First-principles data

compound  symmetry  theory  birefringence magnitude  optical refractive index  experiment
CoMn₂O₄  I4₁/amd  HSE06, on the structure from r2SCAN+U, of the electrons alone, at long wavelengths  0.305  2.238  -
Mg₂GeO₄  Cmc2₁  r2SCAN0, of the electrons alone, at long wavelengths  0.048  1.774  Mg2GeO4 (spinel, Fd-3m): refractive index = 1.768 (at 589 nm)
Zn₂Zr₃O₈  P6₃mc  r2SCANh, of the electrons alone, at long wavelengths  0.255  2.021  -
BaGeSi3O9  P-6c2  r2SCAN, of the electrons alone, at long wavelengths  0.021  1.672  -
Mg6SiO8  Fm-3m  r2SCANh, of the electrons alone, at long wavelengths  0.000  1.677  -
ZnGaPS  R3m  r2SCAN, of the electrons alone, at long wavelengths  0.061  2.694  -
thortveitite-type In₂Ge₂O₇  C2/m  HSE06, of the electrons alone, at long wavelengths  0.052  1.839  -
KHgI₃  Pna2₁  r2SCAN, of the electrons alone, at long wavelengths  0.075  2.025  -
HfZrO4  P21  r2SCAN, of the electrons alone, at long wavelengths  0.059  2.207  -